Calculated properties

rev-vdW-DF2 run on SiH2CH3 adsorbed on the silicon-terminated (112) face of tetragonal WSi2 already covered with 6.4 bromine atoms per square nanometer, 1.24 nm² cell (remark: the surface itself rearranges; the layer has a lower arrangement that the search missed) finished: shortest bond from adsorbate Si to surface W = 2.59 Å, shortest bond from adsorbate Si to surface Si = 2.72 Å, shortest bond from adsorbate H to surface Si = 1.66 Å, longest C-H bond length within the adsorbate = 1.10 Å, C-Si bond length within the adsorbate = 1.90 Å, longest Si-H bond length within the adsorbate = 1.71 Å